crystal; symmetry; system; theory; remark; surface formation energy with respect to the bulk and H2 molecules [J m-2]
Si3Ge2Sn (100); I-4m2; 4.0-Å-thick slab passivated with hydrogen; WC; doubtful: it includes the strain energy of another functional's geometry; 0.170
silicon (110); P2_1/m; 9.7-Å-thick slab passivated with hydrogen; PBEsol; -; 0.113
SiGe (010); Pnnm; 11.8-Å-thick slab passivated with hydrogen; r²SCAN; -; 0.228
SnGe (001); Pmma; 6.2-Å-thick slab passivated with hydrogen; PBEsol; -; 0.767
germanium-III (100); -; 5.9-Å-thick slab passivated with hydrogen; PBEsol; -; 0.451
SnGe3 (100); C2; 4.2-Å-thick slab passivated with hydrogen; LDA; doubtful: it includes the strain energy of another functional's geometry; 0.217
SnGe2Si2 (001); C2/m; 11.0-Å-thick slab passivated with hydrogen; LDA; doubtful: it includes the strain energy of another functional's geometry; 0.382
Ge3Si2C; I-4m2; (100) surface, 5.5 Å film, hydrogen-capped; HSE06; doubtful: it includes the strain energy of another functional's geometry; -0.242